WTi3C4 [R-3m], -2% biaxial strain in the (0001) plane by GFN1-xTB (tight binding) -> strain energy E_s 12.58 meV/atom, avg. in-plane stress (+ = tension) -10.77 GPa
Ga₆PAs₅ [P3m1], under biaxial strain of +2.4% in the (101̄0) plane, other dimensions fixed by PET-OMAD-S+D3(BJ) (machine-learned potential) -> strain energy E_s 12.64 meV/atom, avg. in-plane stress (+ = tension) 3.724 GPa
Ge₂Sb₂S₅ [Cm], under biaxial strain of +2% in the (001) plane, other dimensions fixed by MACE-MPA-0 (machine-learned potential) -> strain energy E_s 2.642 meV/atom, avg. in-plane stress (+ = tension) 0.896 GPa
TiTaGeSi₃ [C2], -3.6% (100) biaxial strain by PET-OMAD-S (machine-learned potential) -> strain energy E_s 44.88 meV/atom, avg. in-plane stress (+ = tension) -14.78 GPa
Ga₃Al₂InN₃P₃ [P31m], under biaxial strain of +3% in the (112̄0) plane, other dimensions fixed by GGA-PBE -> strain energy E_s 19.33 meV/atom, avg. in-plane stress (+ = tension) 6.357 GPa
ordered Hf₀.₅Ti₀.₅O₂ [Pc], +1% (001) biaxial strain by GGA-PBE -> strain energy E_s 1.876 meV/atom, avg. in-plane stress (+ = tension) 2.897 GPa
Hf₂Ti₂AlN₃ [P6₃/mmc], +2% (0001) biaxial strain by r²SCAN (remark: doubtful) -> strain energy E_s 11.79 meV/atom
LaScB₂O₆ [R3̄], -1.5% axial strain in the [112̄0] direction by GGA-PBEsol -> strain energy E_s 1.267 meV/atom, σ_uniaxial (tensile > 0) -2.143 GPa
Hf₃NbO₈ [Pm3̄m], +3% (001) biaxial strain by PET-OMat-S (machine-learned potential) -> strain energy E_s 33.21 meV/atom, avg. in-plane stress (+ = tension) 16.02 GPa
Sc₂In [P6₃/mmc], under biaxial strain of +1% in the (112̄0) plane, other dimensions fixed by MACE-MPA-0 (machine-learned potential) -> strain energy E_s 2.126 meV/atom, avg. in-plane stress (+ = tension) 1.425 GPa
InGaO₃ [Cm], +1.5% (100) biaxial strain by PET-OMAD-S (machine-learned potential) -> strain energy E_s 3.514 meV/atom, avg. in-plane stress (+ = tension) 3.002 GPa
33R-SiC, -1% axial strain in the [11̄00] direction by EDIP (force field) -> strain energy E_s 1.260 meV/atom, σ_uniaxial (tensile > 0) -3.894 GPa